Computed values

We ran optB86b-vdW on a bilayer of GaSe-type Ga2SSe (Se-Ga-Ga-S from the bottom) on H-MoTe2 in AbA BccB stacking (anion positions in capital letters, lowest plane first, strained to remove the lattice mismatch) (remark: not checked against measurements) and found that its valence-band maximum (VBM) vs. vacuum above the slab is -5.396 eV and its conduction band minimum relative to the top vacuum level is -4.407 eV.

We ran LDA on antiparallel bilayer HfS2 with AbC AcB stacking (under a normal load of 4 GPa, stacking sequence read from the bottom, uppercase = anion) (remark: not checked against measurements) and found that its valence-band maximum (VBM) vs. vacuum above the slab is -6.320 eV and its conduction band minimum relative to the top vacuum level is -5.447 eV.

When a stack of WSe2, MoSe2 and WSe2 (bottom to top) in AbA BcB CaC stacking (sites lettered from the bottom, anions in capitals, strained to a common lattice) is calculated with LDA (remark: not checked against measurements), the valence-band maximum (VBM) vs. vacuum above the slab is -5.218 eV and the conduction band minimum relative to the top vacuum level is -4.200 eV.

We ran HSE06 on r2SCAN+rVV10 geometries on an untwisted (0°) bilayer of CdBr2 atop InSe with the bottom-to-top stacking sequence AbbA CaB (anion positions in capital letters, lowest plane first, strained to remove the lattice mismatch) (remark: not checked against measurements) and found that its valence band maximum with respect to the top-side vacuum level, at 0.26 of the Γ→K distance is -6.415 eV, its fraction of the VBM probability density in layer 1 from the bottom is 96 %, its fraction of the VBM probability density in layer 2 from the bottom is 4 %, its E_C(Γ) − E_vac,top is -4.044 eV, its CBM weight on layer 1 from the bottom is 83 % and its CBM weight on layer 2 from the bottom is 17 %.